formula, symmetry, system, functional, remark, result
AgCdGaTe3, Cm, (010) surface, r2SCAN+rVV10, -, semilocal electron affinity 4.44 eV; semilocal ionisation energy 4.83 eV
(0001) CaMnTeO6 surface, "P312, no. 149", -, r2SCAN+U, -, adsorption energy of H2O on a metal or metalloid ion -1.22 eV; adsorption energy of NH3 on a metal or metalloid ion -1.11 eV; adsorption energy of H2O on a metal or metalloid ion less that of NH3 -0.11 eV
Gd2Ni3Si, "P63/mmc, no. 194", -, r²SCAN, the magnetic order is undecided, net magnetic moment 0.00 μB per atom
Zn2FeCr3O8, "R-3m, no. 166", -, r2SCAN+U, -, bulk modulus 195 GPa
(111) VRh2Be surface, "Fm-3m, no. 225", -, r²SCAN, -, work function 4.93 eV
C6N16, "P63/m, no. 176", -, r²SCAN, -, bulk modulus 9 GPa
Cu3Au-type VIr3, -, -, r2SCAN with the RPA's correction, -, mean energy of a set of vacancies with the RPA's correction 2.78 eV
BaCu2SnSe4, "Ama2, no. 40", -, HSE06+D3, -, formation energy -0.89 eV per atom
(10-1) HgSn3SbP surface, "P21/m, no. 11", -, r2SCAN+rVV10, -, work function 3.99 eV
Ca3Fe2Si4O14, "C2/c, no. 15", -, r2SCAN+U, -, density 3.48 g/cm³; energy above competing phases 46 meV/atom
Li3LaAs2, "P-3m1, no. 164", -, r²SCAN, -, formation energy -1.18 eV per atom
BaSrAuGe3, Fmmm, -, r²SCAN, -, shear modulus 37 GPa; Young's modulus 92 GPa
CuGa(SO4)2, "C2/m, no. 12", -, HSE, -, net magnetic moment 0.00 μB per atom
RhBe, Pm-3m, (110) surface, r²SCAN, -, surface energy 2.43 J/m²
SrTi2Nb2O6, P4/mmm, (100) surface, r²SCAN, -, surface energy 1.31 J/m²
MgZr2Cu, "P4/mmm, no. 123", -, r²SCAN, -, bulk modulus 80 GPa
(001) Ba3Zr2O7 surface, "I4/mmm, no. 139", -, band alignment in G0W0 (on r2SCAN's bands), -, ionisation energy by G0W0 5.20 eV; electron affinity by G0W0 -0.02 eV
(101) FeNi3Be2 surface, "P4/mmm, no. 123", -, r²SCAN, -, work function 4.39 eV
ordered CuGa0.5Al0.5Te2, "I-4, no. 82", -, r2SCAN+rVV10, -, formation energy -0.36 eV per atom
(101) La4Zn3Bi8 surface, "I-42m, no. 121", -, RPBE, "on (101), next to La and Zn", barrier to splitting gaseous H2 in RPBE 0.801 eV; transition-state energy for splitting H2 in RPBE 0.80 eV
(10-10) SrNi2Ir3 surface, "P6/mmm, no. 191", no spin, r²SCAN, -, surface energy 1.96 J/m²
ordered Mg0.75Hg0.25S, "P-43m, no. 215", -, HSE, -, calculated band gap 2.99 eV
MgZn3Te4, P-43m, (110) surface, r2SCAN+rVV10, -, semilocal electron affinity 3.68 eV; semilocal ionisation energy 5.58 eV
Ti5Mn7, "P-3m1, no. 164", -, r²SCAN, -, net magnetic moment 0.63 μB per atom